trigonal CaY$_2$Te$_3$ [#164] / r²SCAN+rVV10 / density 5.58 g/cm³ / energy above competing phases 19 meV/atom / cohesive energy 4.74 eV/atom / states at Fermi level 0.389 per eV per atom